DFT results

Q: What does PBE0-D3(BJ) give for gaseous [CdI2]2?
A: The d_min(Cd-I), central atom to ligand is 2.608 angstrom, the longest Cd–I coordination distance at the Cd center is 2.799 angstrom, the IAO charge on the central Cd is 1.20 e, the net Bader charge on the Cd center is 0.81 e and the internuclear distance between the central atoms is 3.717 angstrom.